Calculated properties

[DFT-r2SCAN] Al2GaIn5N6Sb2 (Pm, No. 6): average nearest-neighbor distance at the 4-coordinate N site = 2.048 Å
[LAK] GeSb2Se4 (I-4m2, No. 119): calculated energy gap = 0.00 eV